Within MACE-MPA-0+D3(BJ) (machine-learned potential), Sr2TiMnO6 (space group Fm-3m, no. 225) ([001]–[110] shear strain: +5.4%) is found to have an elastic strain energy of 10.55 meV atom⁻¹ and a shear stress of 5.448 GPa.
GeHf3O8 (space group C2, no. 5) ([001]–[010] shear strain: +2.25%) was studied in PET-OMat-S (machine-learned potential), where its elastic strain energy equals 0.836 meV atom⁻¹ and its shear stress equals 0.448 GPa.
Within DFT (PBE), In6GaPAs6 (space group Imm2, no. 44) ([010]–[001] shear strain: +3.6%) is found to have an elastic strain energy of 4.025 meV atom⁻¹ and a shear stress of 1.272 GPa.
Fe3Co3Pd2Ni4 (space group Cm, no. 8) (+2.4% uniaxial strain parallel to [100]) was studied in EAM (force field), where its elastic strain energy equals 2.856 meV atom⁻¹ and its applied uniaxial stress (σ > 0 for tension) equals 3.305 GPa.